DFT results

formula  system  method  remark  result
amorphous Al2O3 with 7.2×10¹⁴ OH/cm²  reaction MoOF4 → MoOF3* + F* at a full inhibitor layer of acetic acid (bound by AcOH + OH* → C2H3O2* + H2O; 5.4 per nm²), less one molecule per cell,, 1.11 nm² surface unit cell, gas-phase pressure of 10 Pa  transition-state theory on r2SCAN+rVV10  not checked against measurements; one patch of a glass that a learned potential made; the product can fall back, so it assumes a further step that takes 1 s; the reference layer relaxed to a lower form; the slab has a lower form; with estimated vibrations  log10 of the net rate per site in s⁻¹, ignoring competing reactions (250 °C) -11.7; log10 of the net rate per site in s⁻¹, ignoring competing reactions (400 °C) -12.2; log10 of the net rate per site in s⁻¹, ignoring competing reactions (550 °C) -12.5
amorphous InGaZnO4 generated with a cooling rate of 270 K/ps  In atom (with a share of the trapped electrons; neighbours O at 2.19 and 2.21 Å; nearest metal Zn at 3.09 Å; 3.0 Å from the defect) at interstitial H (charge -1; as a hydroxyl; nearest metals Ga at 2.6 Å, Zn at 2.6 Å, Ga at 2.7 Å, Zn at 2.7 Å and In at 3.0 Å)  HSE06 ΔSCF on r2SCAN geometries  not checked against measurements; a learned potential made the glass; it may ionize in a larger cell; metals trap two of the electrons, and in HSE06 such forms are almost never as stable as charge +1; includes a lasting rearrangement of the glass; without the cell's charged background, about 0.2 eV higher per unit of positive charge  core-level In 3d binding-energy shift (relative to its element's mean in the defect-free film) -0.92 eV
SiO2 (amorphous, dried, strained exposed Si, 1.4 free OH/nm²)  reaction O-H* + HfCl4 → O-HfCl3* + HCl at a full inhibitor layer of aniline (bound by aniline → C6H6N* + H*; 1.4 per nm²), surface cell area 1.45 nm²  r2SCAN+rVV10  not checked against measurements; one patch of a glass that a learned potential made; the slab has a lower form  transition-state energy (relative to the separated reactants) -0.59 eV; activation barrier (from the adsorbed state) 0.60 eV; shift of the transition-state energy by the inhibitor (inhibited less uninhibited surface, each at its best site) -0.27 eV; reaction energy (from the separated reactants to the adsorbed products) -1.05 eV; reaction energy (from the separated reactants to the separated products) -0.50 eV
HfO2 in space group Pca2₁ (No. 29)  coherent (nucleation-free) switching with polar-spacer role reversal, (011) film, 0% biaxial strain  LDA  not checked against measurements  switching barrier 82.4 meV per formula unit; spontaneous polarization (half the charge switched along c) 56.8 μC/cm²
substitutional Al (Si site) at the (110) twin boundary of NiSi in the MnP structure  1.47 at/nm² of solute  r2SCAN + Landauer transport  this method missed its lab check on pure metals' clean boundaries; may not be converged  specific resistance added to the clean boundary's 0.010 fΩ m²; specific resistance 1.18 fΩ m²; mean electron reflection probability 41.7 %; Landauer conductance per area 0.3528 ×10¹⁵ S/m²
an O vacancy near the interface of amorphous Al2O3 on amorphous InGaZnO4  2.4 Å into the amorphous InGaZnO4 from interface 1  HISS  one site in one model; a metastable level in HSE06; the glass itself may hold the carrier; the same calculation in HSE06 missed its lab check  transition level above valence band of amorphous InGaZnO4 (+1/0) 2.93 eV
amorphous Ga-Zn mixed oxide with a molar Ga-to-Zn ratio of 1:5  Zn atom (bonded to 5 O; 4.00 Å from the defect) at interstitial H (charge -1; as a hydroxyl; nearest metals Ga at 2.4 Å, Zn at 2.5 Å, Zn at 2.5 Å, Zn at 2.6 Å and Zn at 3.0 Å)  r2SCAN  not checked against measurements; a learned potential made the glass; it may ionize in a larger cell; metals trap two of the electrons, and in HSE06 such forms are almost never as stable as charge +1; includes a lasting rearrangement of the glass; without the cell's charged background, about 0.2 eV higher per unit of positive charge; with the core hole its sign may differ  initial-state Zn 1s binding-energy shift (relative to its element's mean in the defect-free film) -0.11 eV; initial-state Zn 1s binding-energy shift (relative to the same atom without the defect) 0.14 eV
SiBrCl adsorbed on Si-terminated tetragonal MoSi2(112)  -  r2SCAN+rVV10//rev-vdW-DF2  the same calculation in rev-vdW-DF2 missed its lab check  formation energy (against HCl(g), SiH4(g), HBr(g) and H2(g)) -2.46 eV
clean Ru(0001) surface  bis(ethylcyclopentadienyl)ruthenium adsorbed on a full inhibitor layer of 1,2-ethanedithiol (bound by ethanedithiol → C2H5S2* + ½ H2; 3.2 per nm²), surface cell area 1.57 nm²  r2SCAN+rVV10  -  shortest distance from the molecule's C to an inhibitor's H 2.37 Å; height of the precursor's Ru above the undisturbed layer's top heavy atom 3.3 Å; net Bader charge of the adsorbed molecule 0.00 e
Si solute atom at the Σ3 (112) symmetric tilt grain boundary about [1-10] in fcc Rh  1 solute atom per 0.71 nm²  PBEsol  the same calculation in r2SCAN missed its lab check  segregation energy from a substitutional site in bulk Rh (negative if bound) (most stable site) -0.43 eV
bond cleavage in gaseous SiHF2I⁻ yielding SiF2I⁻ and a neutral H atom  -  ωB97M-V//ωB97X-D3(BJ)  not checked against measurements  dissociation energy at 0 K 1.42 eV
the reaction HI* + Cl* → HCl* + I* on Cu(111)  -  harmonic transition-state theory on r2SCAN+rVV10//rev-vdW-DF2  the same calculation in rev-vdW-DF2 missed its lab check on barriers; no saddle, as the path falls straight to the products  log10 of the forward rate constant in s⁻¹ (200 °C, per site at unit coverages) 12.8; log10 of the forward rate constant in s⁻¹ (300 °C, per site at unit coverages) 12.6; log10 of the forward rate constant in s⁻¹ (400 °C, per site at unit coverages) 12.4; log10 of the backward rate constant in s⁻¹ (300 °C, per site at unit coverages) 8.3
wurtzite AlN co-doped with Ca (8.33% of cation sites) and Ti (8.33% of cation sites)  stress-free, Al40Ca4Ti4N48 SQS supercell, one configuration  HSE06  this method missed its lab check  calculated band gap (counting any defect levels) 3.0 eV
Si(110) surface with all other sites capped by H  band of the bend of SiH bonded to three Si (4 modes per cell) at the reacting site after the step SiH2Cl* → SiH* + HCl(g) (at two bonded surface atoms (Si-SiH2Cl and Si-H)), 1.3 nm² surface cell  rev-vdW-DF2  the product may have lower forms  harmonic wavenumber (intensity-weighted mean) 601 cm-1
amorphous In-Ga-Zn oxide (In:Ga:Zn = 3:1:2)  O atom (bonded to 1 In and 2 Ga; 2.91 Å from the defect) at an O vacancy (charge +2; the missing O was bonded to 1 In, 1 Ga and 2 Zn; nearest metals Zn at 2.3 Å, In at 2.7 Å, Zn at 2.7 Å, Ga at 2.9 Å and Ga at 3.3 Å)  LAK on r2SCAN geometries  such values missed their lab check; a learned potential made the glass  quadrupole coupling C_Q of ¹⁷O 4.56 MHz
an adlayer of CHC on Mo(110)  1.12 nm² cell  rev-vdW-DF2  a forced packing, past saturation  mean formation energy per adsorbate (8.0 per nm², against CH4(g) and H2(g)) 1.94 eV